Crystal, Symmetry, System, Theory, Remark, Surface energy [J/m²]
FeSO₄ (ferrous sulfate), Pmn2₁, "(100) surface plane, 5.9-Å-thick slab", GAM, not the ground state; doubtful: it includes the strain energy of another functional's geometry, 0.3
K₃BP₂(110), C2/c, 6.2-Å-thick slab, DFT (PBEsol), -, 0.3